Simulation summary

1. Ta8CoTe (space group Cmcm, #63): r²SCAN+rVV10 density 14.84 g/cm³, energy above competing phases 83 meV/atom, cohesive energy 7.47 eV/atom, states at Fermi level 0.87 per eV per atom